Computed values

According to r²SCAN+rVV10 with HSE06 band edges, P3121 Te(10-10) on R3m GeTe(11-20), fit 2 has a valence offset (film less substrate) of 0.0688 eV and a conduction offset (film less substrate) of -0.225 eV.
According to r²SCAN+rVV10 with HSE06 band edges, the arsenic telluride (100)/lead sulfide (100) interface has a valence offset (film less substrate) of -0.406 eV and a conduction offset (film less substrate) of -0.185 eV.